Simulation summary

With LAK on r2SCAN geometries, we obtain for an O atom (bonded to 1 In and 2 Zn; 3.01 Å from the defect) at an O vacancy (charge 0; the missing O was bonded to 2 In, 1 Ga and 1 Zn; nearest metals Ga at 1.4 Å, In at 2.0 Å, Zn at 2.5 Å, In at 2.7 Å and Zn at 3.2 Å) in glassy InGaZnO<sub>4</sub> (remark: such values missed their lab check; a learned potential made the glass; the sign means little, as η is near 1) a quadrupole coupling C_Q of ¹⁷O of 4.10 MHz.